Calculated properties

## 4H-SiC, complex of P incorporated on the C sublattice and Ti incorporated on the Si sublattice, 4H polytype, charge 0, spin 1/2, on the quasi-cubic site of C and the quasi-cubic site of Si, about Cs symmetry, nucleus: C with 3 Si at 1.83 to 1.86 Å and 1 Ti at 1.97 Å, 1.97 Å from the atom with the most spin
PBEsol on HSE06 geometries results
remark: not fully relaxed
isotropic ¹³C hyperfine coupling a: -6.86 MHz
axial ¹³C hyperfine coupling b (A∥ = a + 2b): 0.59 MHz
net spin on the atom (in its Voronoi cell): -0.002 electrons

## C (space group Fd-3m), substitutional Ni dopant, charge -1, spin 3/2, about Td symmetry, nucleus: C with 4 C at 1.52 to 1.54 Å, 5.05 Å from the atom with the most spin, mean of 12 alike
r2SCAN on HSE06 geometries results
remark: in a test radical the isotropic part was over 25% off the all-electron value
isotropic ¹³C hyperfine coupling a: 1.36 MHz
axial ¹³C hyperfine coupling b (A∥ = a + 2b): 0.33 MHz